1. tetragonal Pt7Ga2Sn (100) (I4/mmm, No. 139), 6.1 Å slab: HSE06 work function φ 5.03 eV
2. WTi3Mo2C6 (C2/m), (100) surface, 9.2 Å film: PBEsol work function φ 4.14 eV
3. tetragonal SrMg4 (110) (I4/m, No. 87), 20.3 Å slab: HISS work function φ 3.75 eV
4. orthorhombic URuB4 (010) (Cmmm, No. 65), 14.0 Å slab: r²SCAN work function φ 3.12 eV
5. tetragonal TaNb9 (101) (P4/mmm, No. 123), 6.4 Å slab: PBEsol work function φ 3.71 eV
6. rhombohedral TaNi3 (0001) (R-3m, No. 166), 12.8 Å slab: optB88-vdW work function φ 4.69 eV
7. FePt3Ga (C2/c), (010) surface, 21.7 Å film: HSEsol work function φ 5.27 eV
8. hexagonal TaIrRh (10-10) (P63/mmc, No. 194), 3.8 Å slab: r²SCAN work function φ 4.20 eV
9. trigonal IrRhCoCu (11-20) (P3m1, No. 156), 5.3 Å slab: HSE06 (remark: doubtful) work function φ 4.64 eV
10. tetragonal Mg3Zn2In (110) (P4/mmm, No. 123), 9.2 Å slab: PBEsol+D3(BJ) work function φ 3.81 eV
11. Nb8Mo (I4/mmm), (110) surface, 13.8 Å film: r2SCAN+SOC work function φ 4.58 eV
12. trigonal HfTi2Te6 (P-31m, No. 162), 2D sheet, 4-layer stack: HISS work function φ 4.81 eV